Computed values

Within ωB97X-D3(BJ), the transition state of the gas-phase reaction CoCp2 + Si(OCH3)(OSiH3)3 → Co(CH3O)Cp + Si(OSiH3)3(cyclo[CHCHCHCHCH]) (doublet path, step 2 of 2; second reactant: a molecular model of a methoxy group; surface modeled: silica) (remark: another of the model's groups binds in the highest saddle, which may lie too low; spin-contaminated) is found to have a length of the Co–C bond that is cleaved in the reaction of 2.37 Å, a Mayer bond order (MBO) of the Co–C bond cleaved during the reaction of 0.24, a length of the Si–O bond that is cleaved in the reaction of 1.87 Å, a Mayer bond order (MBO) of the Si–O bond cleaved during the reaction of 0.67, a r(Co–O) for the bond made in the reaction of 1.90 Å and a Mayer bond order for the cobalt–oxygen bond established in the course of the reaction of 0.52.